DFT results

monoclinic barium orthosilicate [P2_1/m]; HSE06; shortest nearest-neighbor distance 1.631 angstrom